Calculations on cesium hydride [Pm-3m] (+1% biaxial strain in the (111) plane) with PBEsol yield an effective mass of electrons of 0.38 m₀.
With HSEsol, we obtain for Cd2PbSe2Te [P3m1] (on the lattice of Cd2HgSe2Te) an onset energy of strong light absorption (abs. coeff. 10/μm) of 2.215 eV, an optical reflectivity at a wavelength of 589 nm of 27.94 %, a refractive index at 589 nm of 3.184, an imaginary refractive index (589 nm) of 0.411, a refractive index at 193 nm of 1.465 and an imaginary refractive index (193 nm) of 1.799.
With WC, we obtain for ZrMoSi [I4/mmm] a near-Fermi-level density of states (DOS, window half-width ≈ 0.2 eV) of 0.560 states/eV per atom.
Calculations on Ti6CrMn5 [Cmmm] with r2SCAN (remark: doubtful) yield a bulk elastic modulus of 80 GPa.